crystal & system & functional & remark & core-level C 1s binding-energy shift (relative to C bonded to 3 H and O in gaseous SiMe(OMe)3) [eV] & initial-state part of the C 1s shift (relative to C bonded to 3 H and O in gaseous SiMe(OMe)3) [eV] & final-state (screening) part of the C 1s shift (relative to C bonded to 3 H and O in gaseous SiMe(OMe)3) [eV] \\
\hline
(101) surface of α-cristobalite SiO$_{2}$ with a single-silanol density of 4.9 nm⁻² & C atom (in C3H9O5Si; bonded to 3 H and O; one of 3 alike) of the adsorbed product of the step O-SiMe(OMe)2* + O3 → O-Si(OMe)2(OOOMe)* (earlier: SiMe(OMe)3 binds at O-H and loses OMe as MeOH), coverage = 0.61/nm2 & r2SCAN ΔSCF on r2SCAN+rVV10 geometries & not checked against measurements; the product may have lower forms & 0.24 & 0.83 & -0.59 \\